Task: estimate the GGA-PBEsol result for Rh_Mo⁰ (site 2 of 3) in Nb-Mo-Rh compound Nb₆Mo₅Rh in C2/m (24-atom host supercell, chemical potentials taken from the elemental phases).
Answer: E_f -0.49 eV

Task: estimate the PET-OMat-S (machine-learned potential) result for a neutral Ti-on-Sn antisite in MgTi2Sn in P4/mmm (32-atom cell, from the pure elements).
Answer: E_f 1.48 eV

Q: What does rVV10 give for Nbᵢ⁰ in NbMo₂ReS₈ (niobium molybdenum rhenium sulfide) in Imm2 (24-atom host supercell, chemical potentials taken from the elemental phases) (remark: doubtful: the cells may differ in a second way, such as a distortion that only some of them made, so their differences needn't come from the stated change)?
A: The E_f is 0.61 eV.

Q: What does r²SCAN give for Zn_Te⁰ (site 4 of 5) in ordered Cd₀.₄Zn₀.₆Te in R3m (40-atom host supercell, chemical potentials taken from the elemental phases) (remark: doubtful)?
A: The E_f is 3.56 eV.

Q: What does GGA-PBEsol give for Va_Si⁰ (site 1 of 2) in Sn₃Si₄Ge₇ in R3 (28-atom host supercell, chemical potentials taken from the elemental phases)?
A: The E_f is 2.36 eV.

Task: estimate the LDA result for Alᵢ⁰ in In₂Ga₃Al₂Sb₇ (indium gallium aluminum antimonide) in Imm2 (28-atom host supercell, chemical potentials taken from the elemental phases) (remark: doubtful: it includes the strain energy of another functional's geometry).
Answer: E_f 1.86 eV

Q: What does r²SCAN give for neutral antisite vanadium on the Ti sublattice (site 4 of 4) in Ti₄TaV₃Si₈ (titanium tantalum vanadium silicide) in Pmm2 (32-atom host supercell, chemical potentials taken from the elemental phases)?
A: The E_f is 0.44 eV.

Task: estimate the r²SCAN result for a neutral Si vacancy (site 6 of 6) in Sn3Si11 in I-4m2 (28-atom cell, Sn-rich).
Answer: E_f 3.81 eV

Q: What does MACE-MPA-0 (machine-learned potential) give for Va_Se⁰ (site 7 of 7) in Ga₄Al₄TeSe₇ in P3m1 (48-atom host supercell, chemical potentials taken from the elemental phases) (remark: doubtful: it includes the strain energy of another functional's geometry)?
A: The E_f is 2.54 eV.

Task: estimate the r²SCAN result for Ag_Rb⁰ in RbAg₃Se₂ (rubidium silver selenide) in C2/m (36-atom host supercell, chemical potentials taken from the elemental phases).
Answer: E_f 3.12 eV

Task: estimate the r2SCAN+D3(BJ) result for In_Sc⁰ in Sc-Rh-In compound ScRhIn₅ in P4/mmm (28-atom host supercell, chemical potentials taken from the elemental phases).
Answer: E_f 2.79 eV

Q: What does GGA-PBEsol give for Va_O⁰ (site 2 of 2) in Ba₅LaO₆ (barium lanthanum oxide) in C2/m (36-atom host supercell, chemical potentials taken from the elemental phases)?
A: The E_f is 6.25 eV.